SCAN gives Co₂FeNPd (space group P4/mmm) (+2.25% shear deformation between [110] and [001]) an average DOS within approximately ±0.2 eV of the Fermi level of 0.555 states/eV per atom, a spin polarization P close to the Fermi level of -74.82 % and a maximum site-projected spin moment of 3.027 μ_B.
LAK gives LiMg₅ (space group P6̄2m) (at the lattice parameters of Mg₅Zn) an average DOS within approximately ±0.2 eV of the Fermi level of 0.286 states/eV per atom.
SevenNet-l3i5 (machine-learned potential) gives GaNi₂Ti₂ (space group Cmmm) (remark: doubtful: it relaxed to a cell whose proportions differ from the given one's by over 8%) a B_0 of 146 GPa.
r2SCAN gives MgSbSr (space group I4/mmm) (P = 2 GPa) a lowest Γ-point phonon frequency excluding acoustic modes (imaginary reported as negative) of 67.66 cm^-1.